Simulation summary

## CuBe2GaS4 [I-42m, No. 121], p-type carriers
r²SCAN + spin-orbit coupling results
highest power factor over relaxation time (300 K): 19 ×10¹⁰ W/(m K² s)
highest power factor over relaxation time (600 K): 48 ×10¹⁰ W/(m K² s)
highest power factor over relaxation time (900 K): 61 ×10¹⁰ W/(m K² s)

## In4As3P [Pmm2]
r²SCAN+rVV10 results
remark: without LO-TO splitting
highest zone-center phonon: 312 cm⁻¹